Computed values

Formula  Space group  Case  Method  Result
VTa5C6(100)  C2/m  19.8 Å slab  PET-MAD-S 1.6 (machine-learned potential)  surface energy γ 1.3 J m-2
elpasolite AlNaK2H6  -  -  r2SCAN  calculated energy band gap 3.1 eV